First-principles data

| Compound | Functional | Remark | Ti-O distance in the transition state (breaking bond) [Å] | O-H distance in the transition state (forming bond) [Å] | Magnitude of the transition state's imaginary frequency (rigid slab) [cm-1] | Net Bader charge on the adsorbate in the transition state [e] | Zero-point correction to the forward barrier [eV] |
|---|---|---|---|---|---|---|---|
| the reaction Ti(CH3CH(CH3)O)2* + H* → Ti(CH3CH(CH3)O)* + CH3CH(CH3)OH* on Si/Ti-terminated Ti5Si3(0001) | rev-vdW-DF2 | the program warned about an electronic state | 3.33 | 1.25 | 1275 | 0.04 | -0.08 |